DFT results

| compound | symmetry | theory | c33 [GPa] | c44 [GPa] | c66 [GPa] | experiment |
|---|---|---|---|---|---|---|
| filled skutterudite CeRu4Sb12 | - | r2SCAN+D3 | 219 | 49.6 | 49.6 | - |
| PRe2 | Pnma, no. 62 | optB88-vdW | 479 | 194 | 168 | - |
| L12 ScAl3 | Pm-3m | r2SCAN+rVV10 | 200 | 82.7 | 82.7 | - |
| AlBO4Pb | Pnma, no. 62 | r2SCANh | 153 | 94.7 | 63.9 | - |
| eitelite C2MgNa2O6 | - | vdW-DF2 | 101 | 21.7 | 62.9 | - |
| wurtzite CdSe | P63mc | r2SCAN+rVV10 | 83.1 | 12.1 | 13.3 | C33 = 83.6 GPa (single crystal, 298 K), C44 = 13.2 GPa, C66 = 14.45 GPa (single crystal, 298 K) |
| CHf2Sn MAX phase | - | r2SCAN+D4 | 268 | 106 | 97.9 | - |
| CGeTi2 MAX phase | - | DFT-PBEsol | 310 | 129 | 113 | - |
| Ti4Ni2O | Fd-3m | vdW-DF-cx | 276 | 70.5 | 70.5 | - |
| rock-salt ClK | Fm-3m, no. 225 | BLYP | 32.3 | 6.9 | 6.9 | C44 = 6.3 GPa (cubic, single crystal) |
| B4Tb | P4/mbm, no. 127 | revTPSS | 452 | 124 | 139 | - |
| filled skutterudite Fe4LaSb12 | - | rev-vdW-DF2 | 197 | 46.9 | 46.9 | - |